Simulation summary

With r²SCAN, we obtain for WAlSi (P3_212, No. 153) an interband ε2 (3 eV) of 14 and an interband ε2 (5 eV) of 22. Calculations on Ir5In2Sn5 (I4mm, No. 107) with r²SCAN yield an interband ε2 (3 eV) of 14 and an interband ε2 (5 eV) of 13. With r²SCAN, we obtain for Sr2NiP2 (C2/m, No. 12) an interband ε2 (0.5 eV) of 8.6, an interband ε2 (0.75 eV) of 13, an interband ε2 (1 eV) of 6.5, an interband ε2 (1.25 eV) of 5.7, an interband ε2 (1.5 eV) of 13 and an interband ε2 (2 eV) of 9.3. Calculations on ZrAu9 (C2/m) with r²SCAN yield an interband ε2 (0.5 eV) of 63, an interband ε2 (0.75 eV) of 50, an interband ε2 (1 eV) of 47, an interband ε2 (1.25 eV) of 38, an interband ε2 (1.5 eV) of 31 and an interband ε2 (2 eV) of 20. Calculations on La3Rh8Au (R-3m, No. 166) with r²SCAN yield an interband ε2 (3 eV) of 15 and an interband ε2 (5 eV) of 7.9. With r²SCAN, we obtain for BaZn2AlSn (I4mm, No. 107) an interband ε2 (0.5 eV) of 35, an interband ε2 (0.75 eV) of 35, an interband ε2 (1 eV) of 18, an interband ε2 (1.25 eV) of 15, an interband ε2 (1.5 eV) of 18 and an interband ε2 (2 eV) of 22. With r²SCAN, we obtain for Sr2NiSi3 (Fmmm) an interband ε2 (0.5 eV) of 38, an interband ε2 (0.75 eV) of 31, an interband ε2 (1 eV) of 12, an interband ε2 (1.25 eV) of 9.5, an interband ε2 (1.5 eV) of 11 and an interband ε2 (2 eV) of 9.0. With r²SCAN, we obtain for Sc4Pt2CuZn (R-3m, No. 166) an interband ε2 (0.5 eV) of 69, an interband ε2 (0.75 eV) of 55, an interband ε2 (1 eV) of 23, an interband ε2 (1.25 eV) of 12, an interband ε2 (1.5 eV) of 7.6 and an interband ε2 (2 eV) of 5.4. Calculations on YIrAl4Ge2 (R-3m, No. 166) with r²SCAN yield an interband ε2 (3 eV) of 13 and an interband ε2 (5 eV) of 9.6. With r²SCAN, we obtain for Hf4MnPd (P4/mmm, No. 123) an interband ε2 (0.5 eV) of 65, an interband ε2 (0.75 eV) of 44, an interband ε2 (1 eV) of 36, an interband ε2 (1.25 eV) of 32, an interband ε2 (1.5 eV) of 24 and an interband ε2 (2 eV) of 21. With r2SCAN+rVV10, we obtain for SrLa2P (R-3m, No. 166) an interband ε2 (0.5 eV) of 20, an interband ε2 (0.75 eV) of 40, an interband ε2 (1 eV) of 26, an interband ε2 (1.25 eV) of 17, an interband ε2 (1.5 eV) of 13 and an interband ε2 (2 eV) of 5.8. With r²SCAN, we obtain for SrNiCuGa (R3m, No. 160) an interband ε2 (0.5 eV) of 21, an interband ε2 (0.75 eV) of 13, an interband ε2 (1 eV) of 11, an interband ε2 (1.25 eV) of 14, an interband ε2 (1.5 eV) of 8.7 and an interband ε2 (2 eV) of 8.8. With r²SCAN, we obtain for Ba2ZnGe3 (Fmmm, No. 69) an interband ε2 (3 eV) of 11 and an interband ε2 (5 eV) of 6.7. Calculations on Ti4AgC3 (P6_3/mmc, No. 194) with r²SCAN yield an interband ε2 (0.5 eV) of 65, an interband ε2 (0.75 eV) of 38, an interband ε2 (1 eV) of 46, an interband ε2 (1.25 eV) of 32, an interband ε2 (1.5 eV) of 23 and an interband ε2 (2 eV) of 16. With r²SCAN, we obtain for Mg3PtAg2 (P4/mmm) an interband ε2 (3 eV) of 5.1 and an interband ε2 (5 eV) of 3.7. With r²SCAN, we obtain for Ba2Pd2Ga (Immm, No. 71) an interband ε2 (0.5 eV) of 59, an interband ε2 (0.75 eV) of 43, an interband ε2 (1 eV) of 30, an interband ε2 (1.25 eV) of 21, an interband ε2 (1.5 eV) of 16 and an interband ε2 (2 eV) of 13. With r²SCAN, we obtain for PdIn5 (Pmma, No. 51) an interband ε2 (3 eV) of 8.2 and an interband ε2 (5 eV) of 3.4. Calculations on Pd4Ga3 (R-3) with r²SCAN yield an interband ε2 (3 eV) of 11 and an interband ε2 (5 eV) of 7.1. Calculations on TiSb (P63/mmc) with r²SCAN yield an interband ε2 (3 eV) of 18 and an interband ε2 (5 eV) of 9.0. With r²SCAN, we obtain for SrCoNi (Imma, No. 74) an interband ε2 (0.5 eV) of 23, an interband ε2 (0.75 eV) of 35, an interband ε2 (1 eV) of 42, an interband ε2 (1.25 eV) of 32, an interband ε2 (1.5 eV) of 24 and an interband ε2 (2 eV) of 19. With r²SCAN, we obtain for Y3NiIr2Al3 (P-62m, No. 189) an interband ε2 (0.5 eV) of 73, an interband ε2 (0.75 eV) of 55, an interband ε2 (1 eV) of 35, an interband ε2 (1.25 eV) of 29, an interband ε2 (1.5 eV) of 26 and an interband ε2 (2 eV) of 22. With r²SCAN, we obtain for Sr2Pd4CuSi3 (P-4m2, No. 115) an interband ε2 (3 eV) of 7.2 and an interband ε2 (5 eV) of 5.0. Calculations on Ca4AuGe3 (Pmm2) with r²SCAN yield an interband ε2 (3 eV) of 9.9 and an interband ε2 (5 eV) of 7.1. Calculations on PdAu2Sn3 (R-3c, No. 167) with r²SCAN yield an interband ε2 (3 eV) of 7.8 and an interband ε2 (5 eV) of 4.3. With r²SCAN, we obtain for Y3Mg2Rh3Zn (Amm2) an interband ε2 (0.5 eV) of 51, an interband ε2 (0.75 eV) of 46, an interband ε2 (1 eV) of 43, an interband ε2 (1.25 eV) of 41, an interband ε2 (1.5 eV) of 26 and an interband ε2 (2 eV) of 18. With r²SCAN, we obtain for Sr2GaSn6 (Amm2, No. 38) an interband ε2 (0.5 eV) of 100, an interband ε2 (0.75 eV) of 52, an interband ε2 (1 eV) of 31, an interband ε2 (1.25 eV) of 22, an interband ε2 (1.5 eV) of 20 and an interband ε2 (2 eV) of 21. With r²SCAN, we obtain for ZrNiPtZn (F-43m, No. 216) an interband ε2 (0.5 eV) of 153, an interband ε2 (0.75 eV) of 104, an interband ε2 (1 eV) of 33, an interband ε2 (1.25 eV) of 14, an interband ε2 (1.5 eV) of 11 and an interband ε2 (2 eV) of 10. Calculations on Zr2NiZn6 (P-3m1) with r²SCAN yield an interband ε2 (3 eV) of 9.7 and an interband ε2 (5 eV) of 9.5. With r2SCAN+rVV10, we obtain for ThSbTe (P4/nmm, No. 129) an interband ε2 (0.5 eV) of 10, an interband ε2 (0.75 eV) of 7.4, an interband ε2 (1 eV) of 7.9, an interband ε2 (1.25 eV) of 6.9, an interband ε2 (1.5 eV) of 5.8 and an interband ε2 (2 eV) of 5.7. Calculations on CaCuAuP (P4/nmm, No. 129) with r²SCAN yield an interband ε2 (0.5 eV) of 27, an interband ε2 (0.75 eV) of 24, an interband ε2 (1 eV) of 15, an interband ε2 (1.25 eV) of 9.1, an interband ε2 (1.5 eV) of 12 and an interband ε2 (2 eV) of 8.6. With r²SCAN, we obtain for TiIrAuZn (P4mm, No. 99) an interband ε2 (0.5 eV) of 52, an interband ε2 (0.75 eV) of 43, an interband ε2 (1 eV) of 31, an interband ε2 (1.25 eV) of 36, an interband ε2 (1.5 eV) of 26 and an interband ε2 (2 eV) of 22. With r²SCAN, we obtain for NbVCo (Imma) an interband ε2 (3 eV) of 22 and an interband ε2 (5 eV) of 13.